First-principles data

DFT-r2SCAN run on NbAl3 in I4/mmm, Ir on Nb's site, rich limits set by the pure elements or spontaneous vacancies, ignoring other compounds (remark: not checked against measurements) finished: defect formation energy of dissolved Ir, Nb-rich chemical potentials, bulk Ir reference = 0.62 eV, defect formation energy of dissolved Ir, Al-rich chemical potentials, bulk Ir reference = -1.30 eV